First-principles data

| Compound | Space group | Method | Result |
|---|---|---|---|
| MgInO(BO3) | Pnma | r2SCAN+rVV10 | density 4.81 g/cm³; ΔE vs. competing phases 8 meV per atom; energy of cohesion 5.68 eV/atom |
| 2H-MoS$_2$ | P6$_3$/mmc, #194 | HSE06 | computed band gap 1.49 eV |
| Ti$_2$ZnSb$_3$ | P4$_2$/nmc, #137 | r2SCAN | computed band gap 0.00 eV |
| ordered Sr$_{0.5}$Ca$_{0.5}$F$_2$ | P4/mmm, #123 | r2SCAN | E$_f$ -4.23 eV/atom |
| B$_3$AsP$_2$ | P3m1, #156 | r2SCAN | E$_f$ -0.32 eV/atom |
| YIn$_7$O$_{12}$ | R3, #146 | the study of doping limits (r2SCAN, against HSE06's band edges) | lowest Fermi level attainable by p-type doping, referenced to the VBM 0.97 eV; n-type dopability limit below the conduction-band minimum (CBM) -1.56 eV |
| TiSb$_2$ | I4/mcm, #140 | r2SCAN | density 7.44 g/cm³; ΔE vs. competing phases -39 meV per atom; energy of cohesion 3.68 eV/atom; density of states at the Fermi energy 0.18 per eV per atom |
| Li3V4B10F2 | R-3m | PBEsol | density 4.00 g/cm³; ΔE vs. competing phases 27 meV per atom; density of states at the Fermi energy 0.24 per eV per atom |